Calculated properties

formula & space group & functional & bulk modulus [GPa] & measured \\
\hline
Ti6Al2N & I4/mmm & r2SCAN & 143 & - \\
Ti$_{2}$Ge & I4/mcm & r2SCAN & 139 & - \\
Y3O & R-3c & r2SCAN & 71 & - \\
LiTl$_{2}$InF$_{6}$ & Fm-3m & r2SCAN & 51 & - \\
CrTa2S6 & C2/m & r2SCAN & 29 & - \\
zuktamrurite (FeP$_{2}$) & - & r2SCAN & 188 & - \\
Zn$_{2}$SnSiAs$_{4}$ & I-4 & r2SCAN+rVV10 & 71 & - \\
rutile SnO$_{2}$ & P4$_{2}$/mnm & r2SCAN & 207 & bulk modulus = 212.3 GPa (cassiterite (rutile structure), 298 K, adiabatic) \\
LiBi$_{4}$Nb$_{3}$O$_{14}$ & C2/c & r2SCAN & 104 & - \\
MnFeO(PO4) & Pnma & r2SCAN & 129 & - \\
Ba$_{3}$Bi$_{2}$O$_{6}$ & I4/mmm & r2SCAN & 78 & - \\
TiNiTeO6 & P4_2nm & r2SCAN+U & 198 & - \\
Ti$_{2}$MnFe$_{3}$ & P6$_{3}$/mmc & r2SCAN & 124 & - \\
HfTi$_{3}$C$_{4}$ & Pm-3m & r2SCAN & 253 & - \\
clinopyroxene MgGeO$_{3}$ & C2/c & r2SCAN & 128 & bulk modulus = 131 GPa (high-clinoenstatite, elastic wave velocity) \\
Ba$_{3}$MoN$_{4}$ & Pbca & r2SCAN & 50 & - \\
Cd$_{2}$Zn & Fm-3m & r2SCAN & 55 & - \\
Ba$_{4}$Ir$_{2}$O$_{9}$ & P-3m1 & r2SCAN & 93 & - \\
SrLaIn & Pnma & r2SCAN & 29 & - \\
PbAs$_{2}$O$_{6}$ & P-31m & r2SCAN & 130 & - \\
CoSn8 & P-62m & r2SCAN & 50 & - \\
ZrNb$_{3}$N$_{4}$ & Pm-3m & r2SCAN & 307 & - \\
ZrWMo & Imma & r2SCAN & 210 & - \\
Ra$_{2}$IrO$_{5}$ & Pnma & r2SCAN+rVV10 & 92 & - \\